compound & case & functional & remark & result \\
\hline
α-quartz SiO2(10-10) surface with 7.6 vicinal Si-OH groups per nm² & etch step (*O)3Si(OH) + HF(g) + H2O(g) → (*O)2SiF(OH) + *OH + H2O(g) (HF breaking the Si-O back bond, with H2O as the proton's relay), 1.31 nm² slab model & HSE06-D3(BJ)//r2SCAN+rVV10 & not checked against measurements & pre-reaction coadsorption energy of the two molecules (negative values indicate binding) -1.35 eV; E(separated products) − E(separated reactants) 0.35 eV; reaction energy E_rxn (separated reactants to separated products, best of the sites sampled) -0.31 eV; relative energy of the adsorbed product state (separated reactants = 0) -0.09 eV \\
(0001) surface of β-Si3N4 covered with NH2 (6.0 nm⁻²) and NH (6.0 nm⁻²) & reaction N-GaMe2* + NH3 + NH3 → N-GaMe(NH2)* + CH4 + NH3 (co-reactant's ligand exchange; following N-H* + GaMe3 → N-GaMe2* + CH4; the grafted Ga is bonded to one N and one NH2 of the surface), lateral cell size 1.50 nm² & r2SCAN+rVV10 & not checked against measurements & joint adsorption energy of both molecules before reaction, negative if bound -0.86 eV; ΔE from infinitely separated reactants to infinitely separated products for the best of the sites tested -0.89 eV; relative energy of the adsorbed product state before desorption (separated reactants = 0) -0.90 eV \\